LDA predicts that the (110) face of cubic LaH3 (t_film = 5.9 Å) has an ionization energy of 2.9 eV.
r2SCAN gives the (11-20) surface of KCrS2 (space group R-3m) (5.4 Å film) (remark: doubtful: the run may have ended in a false, metastable or unconverged electronic or spin state) an ionization energy of 3.6 eV.
HSEsol gives the (11-20) surface of InAlPSb (space group P3m1) (4.3 Å film) an ionization energy of 5.9 eV.
In experiments on AlAs (F-43m), the ionisation energy is 6 eV. r2SCAN gives the (110) face of zinc-blende AlAs (space group #216) (t_film = 12.2 Å) an ionization energy of 5.6 eV.
PBEsol predicts that the (010) face of monoclinic ordered CdSe0.25Te0.75 (space group #8) (t_film = 4.6 Å) has an ionization energy of 5.6 eV.
PBEsol predicts that the (0001) face of rhombohedral Ga2Se3 (space group #167) (t_film = 8.8 Å) has an ionization energy of 5.9 eV.
HSE06 predicts that the (11-20) face of hexagonal-diamond Ge (film thickness: 6.0 Å, termination: H) has an ionization energy of 5.4 eV.
HSE06@PBE gives a 2D sheet of monoclinic ordered W0.5Mo0.5Se2 (space group #12) (2-layer slab) an ionization energy of 5.2 eV.